DFT-PBEsol gives the (100) face of In5Ir (space group I4/mcm) (7.1 Å thick film) a work function of 4.06 eV.